amorphous 1:2:1 indium-gallium-zinc oxide, Ga atom (bonded to 4 O; 3.50 Å from the defect) at an O vacancy holding one H (charge -1; as H on metal; the missing O was bonded to 1 In and 2 Ga; nearest metals Ga at 1.7 Å, Ga at 2.1 Å, Ga at 2.5 Å, In at 3.2 Å and In at 3.4 Å) | HSE06 on r2SCAN geometries (remark: such values missed their lab check; a learned potential made the glass; metals trap two of the electrons, and in HSE06 such forms are almost never as stable as charge +1; includes a lasting rearrangement of the glass) | NQCC C_Q for Ga-71: 17.3 MHz
Si42C10O64 model of amorphous silicon oxycarbide containing 9 at.% carbon and no hydrogen, reaction Si-C + HBr → Si-Br + H-C of one molecule with one Si-C bond, scission of one typical 1.85 Å bond, first shell of attacked Si: 3 O + 1 C, of departing C: 4 Si, Si–C–Si angles involving this bond 106°, 114° and 122° | rev-vdW-DF2 on r2SCAN+rVV10 geometries (remark: the same calculation in r2SCAN+rVV10 missed its lab check on reaction energies; the glass is a bond-switching model) | ΔE_r with respect to the isolated gas molecule and the empty glass host (exothermic if < 0): -0.08 eV
a Si vacancy near the interface of SiO2 on the polar faces of 4H-SiC (model 3), 3.2 Å into the 4H-SiC from interface 1, the Si face, (0001), of 4H-SiC against SiO2, at a site bonded to 4 C | TASK (remark: one site in one model; one charge is only metastable; the same calculation in HSE06 missed its lab check) | thermodynamic transition level ε(-3/-4) relative to the 4H-SiC valence band maximum: 2.99 eV
cubic GaAs, Zn at the Ga position neighboring an As monovacancy, total spin moment of 0 μB in the 0 charge state and 1 μB in the -1 charge state, with a metastable structure in the 0 charge state | DD-r2SCAN (remark: one charge is never the lowest (negative U)) | trap level E_t − E_v (0/-1): 1.04 eV | trap depth E_c − E_t (0/-1): 0.31 eV
Ru2Al3 (space group I4/mmm), Hf migration by the vacancy mechanism, on Al's site, paired with a vacancy of Al | optB86b-vdW on r2SCAN geometries (remark: not checked against measurements; a lower, disordered structure isn't counted; an upper bound; activation energies built on it missed their lab check) | barrier to migration parallel to the (001) plane: 1.34 eV | upper bound on the barrier to 3D long-range migration, E_m: 3.68 eV | highest saddle-point energy for solute jumps, relative to the most stable solute–vacancy pair: 1.00 eV
Al(111) (clean surface), surface Al atom (bonded to 6 Al, and to W of the adsorbate; level with the adsorbate-free surface's top heavy atom) beside the adsorbed product of the step WCl4* → WCl3* + Cl* (earlier: WCl5 dissociates at its bond to Cl), coverage 0.91 × 10¹⁴ cm⁻² | RPBE ΔSCF on r2SCAN+rVV10 geometries (remark: its lab check passed, but had no case like this; the product may have lower forms) | E_B(Al 2p3/2) (E_F = 0, calibrated to one experimental line): 72.47 eV | binding energy offset of the aluminum 2p3/2 photoemission peak from the substrate's own peak: -0.17 eV
NH2/NH-terminated β-Si3N4(0001) with 6.0 NH2 nm⁻² and 6.0 NH nm⁻², O atom (in C5CrO5; bonded to C; 2.4 Å above the adsorbate-free surface's top heavy atom; one of 4 alike) of the adsorbed product of the step Cr(CO)6 → Cr(CO)5* + CO, coverage 0.67 × 10¹⁴ cm⁻² | r2SCAN+rVV10 (remark: the product may have lower forms) | oxygen–carbon bond length: 1.15 angstrom
surface reaction CH3CCH(ads) → CH3CC(ads) + H(ads) on Al/Ni-terminated NiAl(110) initially covered with Al(CH3) at 5.3 per nm², in-plane cell area 0.94 nm² | optB88-vdW//rev-vdW-DF2 (remark: the same calculation in rev-vdW-DF2 missed its lab check on clean surfaces' barriers; the layer rearranges into a higher form than its reference, and a lower one may exist) | barrier height from the adsorbed reactant to the transition state: 1.81 eV | E_a of the reverse step, with the products adsorbed apart as the reference: 1.27 eV | change in apparent activation energy relative to the clean surface, both measured from the gas phase: 0.56 eV
[Ge(C9H6NO)(OH)3] dissolved in water, trigonal bipyramidal, singlet, ligand bound by 1 phenolic O and 1 ring N; ligand, in any protonation state: 8-hydroxyquinolinate | ωB97M-V/SMD//B3LYP-D4 with no outer waters | highest occupied molecular orbital (HOMO) energy: -8.416 eV | LUMO energy (may be a diffuse state): -0.178 eV | gas-to-solution transfer energy (continuum solvent model): -84.5 kJ/mol | dipole moment μ: 6.61 D
V_O in a-In-Zn-O (In:Zn = 1:3), simulation cell of 153 atoms, sample ID 5 | DD-PBE0 + transition-state theory with r2SCAN prefactors (remark: a learned potential made the glass; not checked against measurements) | log D_0 (base 10, D_0 in cm²/s) from the Arrhenius relation D = D_0 exp(-E_a/kT), q = +2, 100 to 400 °C: -0.5
amorphous 4:1:1 indium-gallium-zinc oxide, O atom (bonded to 2 In and 1 Ga; 2.85 Å from the defect) at an O vacancy holding one H (charge +1; as H on metal; the missing O was bonded to 3 In; nearest metals In at 2.1 Å, In at 2.2 Å, In at 2.9 Å, In at 3.7 Å and In at 3.7 Å) | r2SCAN (remark: not checked against measurements; a learned potential made the glass; without the cell's charged background, about 0.2 eV higher per unit of positive charge; with the core hole its sign may differ) | initial-state O 1s core-level binding energy shift relative to the O average in the defect-free film: 0.24 eV | O 1s binding energy shift in the initial-state approximation, relative to the same atom without the defect: -0.11 eV
BN (space group F-43m), C on N's site next to Si on B's site, charge +1, spin 1/2, about C3v symmetry, nucleus: Si with 3 N at 1.69 Å and 1 C at 1.74 Å, part of the defect, 1.74 Å from the atom with the most spin | DD-PBE0 on HSE06 geometries (remark: probably depends on the cell's size; the isotropic part lacks core polarization) | A_iso(²⁹Si): -68.4 MHz | ²⁹Si anisotropic HFCC A_aniso (A∥ = A_iso + 2A_aniso): -17.6 MHz
transition state of the gas-phase ligand exchange Ir(hfac)(CO)2 + Zn(C2H5)2 → Ir(C2H5)(CO)2 + Zn(C2H5)(hfac), singlet path; hfac: hexafluoroacetylacetonate | ωB97X-D3(BJ) | absolute frequency of the imaginary mode: 131 cm-1 | iridium–zinc interatomic distance for the additional bond joining the reactants: 2.56 angstrom | Mayer bond order for the additional inter-reactant Ir-Zn bond: 0.25 | total Hirshfeld charge of the reactant 1 fragment: -0.02 e
amorphous 1:3:6 indium-gallium-zinc oxide, O atom (bonded to 4 Zn; 3.28 Å from the defect) at an O vacancy with one H 2.4 Å away (charge -1; as H on metal; the missing O was bonded to 2 In, 1 Ga and 1 Zn; the metals nearest to the vacant site are In at 1.7 Å, Ga at 1.9 Å, Zn at 2.3 Å, In at 2.6 Å and Zn at 3.4 Å) | r2SCAN (remark: not checked against measurements; a learned potential made the glass; it may ionize in a larger cell; metals trap two of the electrons, and in HSE06 such forms are almost never as stable as charge +1; without the cell's charged background, about 0.2 eV higher per unit of positive charge; with the core hole its sign may differ) | initial-state O 1s core-level binding energy shift relative to the O average in the defect-free film: 0.37 eV | O 1s binding energy shift in the initial-state approximation, relative to the same atom without the defect: 0.33 eV
Nb on Al's site in a stack of amorphous Al2O3 between TiN(001) electrodes with 5.2 more O per nm², at interface 1, 2.2 Å away from the last atomic plane of the electrode, bonded to 1×N and 5×O, 8.6×10¹³ cm⁻² | LAK (remark: one site in one model) | number of electrons transferred from the defect to the electrode (Bader): 0.68 | Bader effective charge of the Nb atom (negative = electrons gained): 2.84 e
amorphous In2O3, In atom (with a share of the trapped electrons; neighbours O at 2.16, 2.17, 2.18 and 2.26 Å; nearest metal In at 2.92 Å; 2.58 Å from the defect) at interstitial H (charge -1; as a hydroxyl; nearest metals In at 2.6 Å, In at 2.7 Å, In at 2.7 Å, In at 2.7 Å and In at 2.9 Å) | LAK on r2SCAN geometries (remark: such values missed their lab check, which had only other elements; a learned potential made the glass; it may ionize in a larger cell; metals trap two of the electrons, and in HSE06 such forms are almost never as stable as charge +1; the sign means little, as η is near 1) | C_Q(¹¹⁵In): 174 MHz | η (EFG): 0.86